Calculated properties

r2SCAN+rVV10 run on BiLaNa2O4 in C2 finished: formation enthalpy = -2.22 eV/atom
r2SCAN run on tetragonal perovskite rubidium tantalate in P4mm finished: formation enthalpy = -2.83 eV/atom
PBE run on nickel(III) oxide in R-3c finished: formation enthalpy = -0.77 eV/atom [lab value: Ni2O3 (phase not stated): formation enthalpy = -489.5 kJ/mol]
r2SCAN+rVV10 run on GeAsSe in Pnna finished: formation enthalpy = -0.20 eV/atom
PBE run on EuGd2Se4 in I-42d finished: formation enthalpy = -1.95 eV/atom
r2SCAN run on GdNbPt6 in Fm-3m finished: formation enthalpy = -0.82 eV/atom
r2SCAN+U run on Li4Ni3Fe4O11 in P1 finished: formation enthalpy = -1.74 eV/atom
r2SCAN+D4 run on Cl5O4P in I-4 finished: formation enthalpy = -0.46 eV/atom